Computed values

compound	symmetry	system	method	remark	result	lab value
AlAs5Ga5Sb	P3m1	germanium substituting for arsenic (site 1 of 5), 20% Ge	DFT (r2SCAN)	doubtful	total magnetic moment per cell 0.143 Bohr magnetons; highest spin magnetic moment among all atomic sites 0.022 Bohr magnetons	-
InN2Y(001) surface	I41/amd	4.6 Å film	LAK	-	E_vac − E_VBM 3.74 eV	-
AlGa3P4	P3m1	neutral aluminum on the gallium site (site 3 of 3), 32-atom cell, from the pure elements	MACE-MPA-0 (machine-learned potential)	-	E_form -0.39 eV	-
cubic KO3Ta	-	neutral interstitial potassium, 40-atom cell	DFT (PBE)	-	largest host-atom relaxation distance 0.497 Å	-
orthorhombic OsB2	Pmmn	(100) surface, 8.6 Å film	DFT (PBEsol)	-	γ_surf 2.74 J/m^2	-
MgO(001) surface	Fm-3m	8.5 Å film	PBEsol+D3(BJ)	-	E_vac − E_VBM 5.31 eV	MgO (Fm-3m): ionisation energy 6.7 eV (MIES)
Cu2LaSi2(100) surface	I4/mmm	4.1 Å film	DFT (PBE)	doubtful: it includes the strain energy of another functional's geometry	γ_surf 1.54 J/m^2	-
C3GeSi4	P-43m	arsenic substituting for germanium, 1 in 4	DFT (PBE)	-	substitution energy E_sub -1.34 eV	-
AlAs3Ga2	Imm2	neutral interstitial gallium, 30-atom cell, from the pure elements	PET-OMAD-S (machine-learned potential)	-	E_form 2.06 eV	-
Hg4SSe3	P-43m	-	PET-OMAD-S (machine-learned potential)	-	volume 27.9 A^3/atom	-
Zn5S4Te	I-4m2	(100) surface, 7.7 Å film	DFT (LDA)	-	theoretical bandgap 1.38 eV	-
body-centered tetragonal In(110) surface	-	21.9 Å film	DFT (PBE)	doubtful	density of states within about 0.2 eV of the Fermi energy 0.531 states/eV per atom	-
rutile GeO2	P42/mnm	(001) surface, 5.8 Å film	DFT (PBE)	doubtful: it includes the strain energy of another functional's geometry	γ_surf 0.95 J/m^2	-
N5Ti4Zr	C2/m	neutral vacant titanium site (site 2 of 2), 30-atom cell	DFT (PBE)	-	density of states within about 0.4 eV of the Fermi energy 0.334 states/eV per atom	-
alpha-Al(111) surface	-	16.2 Å film	DFT (PBEsol)	-	γ_surf 0.97 J/m^2	Al (Fm-3m): mean surface energy 0.98 J/m² (crystal-vapor)
Ge	Ia-3	Si substituting for Ge, 1 in 32	DFT (PBEsol)	doubtful: it includes the strain energy of another functional's geometry	substitution energy E_sub 0.21 eV	-
Ge6Mn6Nd	P6/mmm	-	DFT (PBE)	-	formation energy -0.28 eV per atom	-
BiO2SSc	Cmcm	-	MACE-MPA-0 (machine-learned potential)	-	maximum zone-centre vibrational frequency of the computational cell 607.5 cm^-1	-
SnSiO4	C2221	(110) surface, 15.4 Å film	hybrid DFT (HSE06)	-	conduction band minimum below the vacuum level 5.14 eV	-
O2SZn3(110) surface	Cmc21	15.5 Å film	DFT (PBE)	-	mean nearest-neighbour (NN) spacing 2.043 Å; z_max − z_min of the slab's atomic positions 14.36 Å; closest atom–atom distance 1.902 Å	-
CNTi2	R-3m	-	rev-vdW-DF2	-	density of states within about 0.4 eV of the Fermi energy 0.342 states/eV per atom	-
Ga3PAs2	Imm2	(010) surface, 6.0 Å film	DFT (PBE)	-	mean nearest-neighbour (NN) spacing 2.423 Å; z_max − z_min of the slab's atomic positions 4.487 Å; closest atom–atom distance 2.396 Å	-
TiVSi4	Amm2	(010) surface, 8.6 Å film	DFT (PBEsol)	-	γ_surf 2.00 J/m^2	-
As2Ga3O12P	C2	-	DFT (PBEsol)	-	formation energy -1.76 eV per atom	-